Computed values

HSE06 on r2SCAN+rVV10 geometries gives a polar o-phase (Pca21) ZrO$_{2}$ (100) film with 2 layers of metal ions and vacuum on both sides (polar along c, each face carrying 2 H$_{2}$O per 26 Å² surface cell) (remark: not checked against measurements) an energy with respect to the bulk monoclinic (P21/c) phase and isolated H$_{2}$O at 0 K of 55.9 meV per cation and a bulk energy of the parent phase with respect to monoclinic P21/c bulk of 62.7 meV per cation. one-shot HSE06 on r2SCAN+rVV10 orbitals and geometries gives a free-standing (110) film of 6 cation layers cut from tetragonal (P42/nmc) Hf0.5Zr0.5O2 (indexed on a 3.6 × 3.6 × 5.2 Å cell, Hf and Zr in alternate planes, with 1 H2O taken up on each face per 26 Å² cell) (remark: not checked against measurements; it may have no barrier to the lower form; only metastable) an energy with respect to the bulk monoclinic (P21/c) phase and isolated H$_{2}$O at 0 K of 331.3 meV per cation. r2SCAN on r2SCAN+rVV10 geometries predicts that an unsupported (100) nanosheet comprising 6 cationic layers of antipolar Pbca-HfO$_{2}$ (hkl in the 10.0 × 5.2 × 5.0 Å cell setting, 2 H$_{2}$O/26 Å² adsorbed on each face) (remark: not checked against measurements) has an energy with respect to the bulk monoclinic (P21/c) phase and isolated H$_{2}$O at 0 K of 6.0 meV per cation and a bulk energy of the parent phase with respect to monoclinic P21/c bulk of 44.1 meV per cation.